First-principles data

Crystal; Symmetry; System; Theory; Remark; Total spin moment ms of the cell [μ_B]; max. atomic spin moment ms [μ_B]
GaIn3PAs3; Amm2; neutral As monovacancy (next to 2 Ga and 2 In), 32 atoms/cell; DFT-PBE; doubtful; 0.406; 0.057
GaAlN2; P3m1; neutral N monovacancy (site 6 of 6), 48 atoms/cell; DFT-r2SCAN; doubtful; 0.125; 0.006
GeSi2N4; P2_1/m; C dopant on a N site (site 2 of 4), 1 in every 16 substituted; DFT (LDA); -; 1; 0.325
Al2CTe; R3m; neutral Al monovacancy (4-fold site), 28 atoms/cell; DFT-PBEsol; doubtful: the moment doesn't fit the electron count, so bands are partly filled on this k-mesh; 1.188; 0.323